Simulation summary

At the ωB97M-V without VV10//ωB97X-D3(BJ) level, gaseous MoOF (name: fluorooxomolybdenum) shows a dipole moment of 1.44 D.